Simulation summary

With r2SCAN+rVV10, we obtain for Ge$_{11}$Si$_{23}$Te$_{66}$ glass (at.%) (remark: a learned potential made the glass) a mass density of 4.65 g cm⁻³.

Calculations on SiO$_{2}$–Y$_{2}$O$_{3}$ glass (87 mol% SiO$_{2}$, 13 mol% Y$_{2}$O$_{3}$) with r2SCAN+rVV10 (remark: a learned potential made the glass) yield an amorphous limit of thermal conductivity (Cahill–Pohl) at room temperature of 0.96 W m-1 K-1, a Cahill-Pohl minimum thermal conductivity at high temperature of 1.1 W m-1 K-1, a speed of sound (longitudinal) of 5.27 km s⁻¹ and a transverse sound velocity of 3.06 km s⁻¹.